Calculated properties

When AlCuNi (110) in I4mm (6.2 Å thick) is calculated with r2SCAN, the mean density of states in a window of roughly ±0.2 eV centred on E_F is 0.404 states/eV per atom.

When In₄Ca₃Ge₂ in P31m is calculated with rev-vdW-DF2, the mean density of states in a window of roughly ±0.4 eV centred on E_F is 0.373 states/eV per atom.

We ran PBEsol on Ti2Ir13Rh in Amm2 (far pair) and found that its mean density of states in a window of roughly ±0.4 eV centred on E_F is 0.770 states/eV per atom and its E_int of the pair (< 0 for attraction) is 0.081 eV.

When AlNiMoTa in F4̄3m is calculated with PBEsol, the mean density of states in a window of roughly ±0.2 eV centred on E_F is 0.488 states/eV per atom and the mean magnitude of the group velocity on the Fermi surface is 2.400 10⁵ m/s.